DFT results

| Crystal | Space group | System | Method | Remark | Result |
|---|---|---|---|---|---|
| Ga3AlSb4 | I-42m | - | r2SCAN+rVV10 | - | calculated Kane energy at the minimum direct band gap 14.02 eV |
| NaPrS2 | P4/mmm | - | r2SCAN+rVV10 | 4f levels left out | calculated Kane energy at the minimum direct band gap 0.00 eV |
| Cr$_{3}$Rh$_{2}$O$_{12}$ | P2$_{1}$/c, monoclinic | - | r2SCAN+U | - | calculated Kane energy at the minimum direct band gap 0.00 eV; calculated blueshift of the optical absorption onset from the electronic band gap 0.12 eV; birefringence at 589 nm 0.066; refractive index at a wavelength of 589 nm 2.99 |
| CdSn2GeSe4 | R3m | gap: HSE06, wavelength: 589, thickness: 500 | r2SCAN | - | calculated Kane energy at the minimum direct band gap 0.57 eV |
| YMoO$_{3}$ | Pnma, orthorhombic | gap: HSE06, wavelength: 633, thickness: 200 | r2SCAN+U | - | calculated Kane energy at the minimum direct band gap 0.16 eV |
| KUS3 | Pnma | - | r2SCAN | - | calculated Kane energy at the minimum direct band gap 0.69 eV |
| YZr$_{3}$Pt$_{4}$Sn$_{3}$Sb | P$\bar{4}$3m, cubic | - | r2SCAN | - | calculated Kane energy at the minimum direct band gap 0.00 eV |
| LiGaAs$_{4}$ | F222, orthorhombic | - | r2SCAN+rVV10 | - | calculated Kane energy at the minimum direct band gap 1.88 eV |
| NaScTi$_{2}$O$_{6}$ | R$\bar{3}$, rhombohedral | gap: HSE06, wavelength: 589, thickness: 500 | r2SCAN | - | calculated Kane energy at the minimum direct band gap 0.00 eV |
| Na$_{2}$Ca$_{5}$Si$_{4}$S$_{8}$ | P$\bar{3}$m1, trigonal | - | r2SCAN+rVV10 | - | calculated Kane energy at the minimum direct band gap 3.11 eV |
| Ga$_{5}$As$_{5}$H$_{5}$IBr$_{4}$ | Cm, monoclinic | - | r2SCAN+rVV10 | - | calculated Kane energy at the minimum direct band gap 0.73 eV |
| CsB3Se5 | P212121 | - | r2SCAN+rVV10 | - | calculated Kane energy at the minimum direct band gap 0.00 eV |
| Cd4ZnSe5 | R3m | - | r2SCAN | - | calculated Kane energy at the minimum direct band gap 6.07 eV |
| GaAl5Te9 | Cm | gap: HSE06, wavelength: 589, thickness: 500 | r2SCAN | - | calculated Kane energy at the minimum direct band gap 0.06 eV |
| CuGeSbTeSe$_{2}$ | R3m, rhombohedral | - | r2SCAN | - | calculated Kane energy at the minimum direct band gap 1.38 eV |
| K$_{2}$Ba$_{5}$Sb$_{3}$As | Cmcm, orthorhombic | - | r2SCAN | - | calculated Kane energy at the minimum direct band gap 0.42 eV |
| BaIn$_{4}$Te$_{7}$ | Pmn2$_{1}$, orthorhombic | - | r2SCAN+rVV10 | - | calculated Kane energy at the minimum direct band gap 0.11 eV |
| Mg$_{2}$Cd$_{3}$Se$_{5}$ | I$\bar{4}$m2, tetragonal | - | r2SCAN | - | calculated Kane energy at the minimum direct band gap 6.69 eV |
| CuBe$_{4}$N$_{3}$ | R$\bar{3}$m, rhombohedral | gap: HSE06, wavelength: 589, thickness: 500 | r2SCAN+rVV10 | - | calculated Kane energy at the minimum direct band gap 3.47 eV |
| Mn$_{3}$NbO$_{8}$ | P1, triclinic | gap: HSE06, wavelength: 163, thickness: 500 | r2SCAN | - | calculated Kane energy at the minimum direct band gap 0.08 eV |
| La$_{3}$IrO$_{7}$ | Cmcm, orthorhombic | - | r2SCAN | - | calculated Kane energy at the minimum direct band gap 0.00 eV |
| titanium sesquioxide | Cc, monoclinic | - | r2SCAN+U | - | calculated Kane energy at the minimum direct band gap 0.08 eV; calculated blueshift of the optical absorption onset from the electronic band gap 0.06 eV; birefringence at 589 nm 0.332; refractive index at a wavelength of 589 nm 2.29 |
| LiGaSb$_{4}$ | F222, orthorhombic | - | r2SCAN+rVV10 | - | calculated Kane energy at the minimum direct band gap 1.79 eV |
| LiGa$_{2}$AlTe$_{3}$ | P2/c, monoclinic | - | r2SCAN+rVV10 | - | calculated Kane energy at the minimum direct band gap 0.59 eV |